First-principles data

compound & space group & theory & calculated least direct gap [eV] \\
\hline
scheelite-type SrMoO4 & I41/a & r2SCAN+U & 4.20 \\